First-principles data

| Crystal | Case | Functional | Remark | Result |
|---|---|---|---|---|
| C54-TiSi2 | P–vacancy defect pair (P(Si)–V(Si)), in the most stable geometry along its diffusion pathway | r2SCAN | a rival form or path lies close; not checked against measurements | lowest principal value of the elastic dipole (positive if it expands the crystal) -3.1 eV; middle principal value of the elastic dipole (positive if it expands the crystal) -2.1 eV; highest principal value of the elastic dipole (positive if it expands the crystal) -1.0 eV |
| a-InGaZnO4 model prepared by cooling at 3 K/ps | In atom (bonded to 5 O and 1 H; to 5 O without the defect; 2.13 Å from the defect) at interstitial H (charge -1; as H on metal; nearest metals Ga at 1.6 Å, In at 2.1 Å, Zn at 2.6 Å, Zn at 3.2 Å and Zn at 3.3 Å) | HSE06 on r2SCAN geometries | such values missed their lab check, which had only other elements; a learned potential made the glass; usually not the lowest form at this charge; includes a lasting rearrangement of the glass | quadrupole coupling C_Q of ¹¹⁵In 225 MHz |